DFT results

According to r²SCAN, the Sb_Se defect in CsHSe [#160] (1 of 16 replaced) has a total spin moment per cell of 1 μB.
At the GGA-PBEsol level, Co substituting for Zn in chalcopyrite ZnSnAs2 [I-42d] (1 in 10) (remark: doubtful: the moment doesn't fit the electron count, so bands are partly filled on this k-mesh) shows a total spin moment per cell of 1.5 μB and a maximum local spin moment of 1.051 μB.
According to GGA-PBEsol, Y2Ni8InSnAl4 [#12] has a formation energy per atom of -0.4 eV/atom.
At the HSE level, the Ag_Ni defect in ScNi2Zn10 [#2] (1 of 4 replaced) shows an average DOS within approximately ±0.4 eV of the Fermi level of 0.338 states/eV per atom.
At the HSE level, CuAgIn2Sn2Se8 [Imm2] shows a mixing energy relative to CuInSnSe4 and AgInSnSe4 in the Imma structure of 5.695 meV/atom.
According to revTPSS, the Bi_Ge defect in Li2CdGeO4 [#31] (1 of 4 replaced) has a total spin moment per cell of 1 μB and a maximum local spin moment of 0.180 μB.
According to PBEsol+D3, a sheet of Sb2S2Te [#166] (1 monolayer) has a cleaving energy of 0.6 J m⁻².
At the r2SCAN+SOC level, Ag8Zn2Ga [#12] (remark: doubtful: it includes the strain energy of another functional's geometry) shows a formation energy per atom of 0.0 eV/atom.
According to PBEsol+D3(BJ), the Vac_Ag[0] defect in K2NaAg3C6N6 [#162] (36-atom cell, μi = μi(pure element)) (remark: doubtful: it includes the strain energy of another functional's geometry) has a defect formation enthalpy ΔHf of 1.9 eV.
At the AM05 level, the Sn_V defect in Ti2V2C3N [#166] (1 of 8 replaced) shows an average DOS within approximately ±0.4 eV of the Fermi level of 0.443 states/eV per atom.
At the N12 level, a sheet of ordered W0.5Mo0.5S1.5Se0.5 (remark: doubtful) shows an ionization potential (IP) of 5.7 eV.
According to rMS-RPBEl, RbFeO6I [#149] has a net magnetization of 0.2 μ_B/atom.